Q: What does r2SCAN give for AgNiIn2Bi2 (F222)?
A: The formation energy from the elements is 0.12 eV/atom.

Q: What does SCAN give for Mo3Ge4Si2 (C222) (remark: doubtful: it includes the strain energy of another functional's geometry)?
A: The formation energy from the elements is -0.22 eV/atom.

Q: What does HSE06 give for Hf2V2CN3 (Cmmm)?
A: The formation energy from the elements is -1.23 eV/atom.

Q: What does SCAN+rVV10 give for NbTaSiC3 (P3m1, No. 156)?
A: The formation energy from the elements is 0.01 eV/atom.

Task: estimate the PBEsol+D3(BJ) result for Mg2SrS3 (P-3m1, No. 164).
Answer: formation energy from the elements -1.83 eV/atom

Task: estimate the LDA result for Ca5AsP7 (Cm, No. 8) (remark: doubtful: it includes the strain energy of another functional's geometry).
Answer: formation energy from the elements -0.98 eV/atom

Q: What does MACE-MPA-0 (machine-learned potential) give for CsRbThBaS4 (P2/m)?
A: The formation energy from the elements is -1.79 eV/atom.

Q: What does PBEsol give for InAl4AsPSb3 (Cm)?
A: The formation energy from the elements is -0.21 eV/atom.